First-principles data

* Zr5N6 [C2/m, No. 12], (131) slab: DFT (r2SCAN) work function 2.60 eV
* Li2CdTiTe4 [I-42m], start: r²SCAN: G0W0 from r²SCAN least direct gap by G0W0 from r2SCAN 2.33 eV, excess of the least direct gap over the band gap by G0W0 from r2SCAN 0.55 eV
* AgGaSi3H2Br2Cl [C2/m, No. 12]: hybrid DFT (HSE06) complexity factor of the holes in HSE06 3.2, hole mass in HSE06, in the lightest direction 0.35 mₑ, least vertical distance from the holes' band to the next, near its edge, in HSE06 0.03 eV, assured complexity factor of the holes in HSE06 3.2, assured density-of-states mass of the holes in HSE06 1.21 mₑ
* Sr7SnN6 [Pbcn]: hybrid DFT (HSE06) theoretical band gap 1.95 eV